- one niobium atom on an unsupported, defect-free monolayer of 1T-PtS2: rev-vdW-DF2 on r²SCAN+rVV10 geometries (remark: not checked against measurements; a trap on the path costs more to leave) through-plane migration barrier across the sheet from the landing site 1.80 eV
- one Ca atom on free-standing monolayer 1T-HfSe2 with one Se vacancy in the upper face: rev-vdW-DF2 on r²SCAN+rVV10 geometries (remark: not checked against measurements; may not be converged) E_a for penetration of the sheet from above, from the landing site 2.80 eV, penetration barrier from below, relative to the landing site 2.69 eV
- one Y atom on free-standing monolayer 1H-MoS2 with Nb in place of one Mo: HSE06+rVV10 on r²SCAN+rVV10 geometries (remark: not checked against measurements; assumes that the spin changes freely) through-plane migration barrier across the sheet from the landing site 5.08 eV
- one Nb adatom on free-standing monolayer 1H-MoS2 with one Mo replaced by Re: r²SCAN+rVV10 (remark: not checked against measurements; assumes that the spin changes freely) through-plane migration barrier across the sheet from the landing site 1.31 eV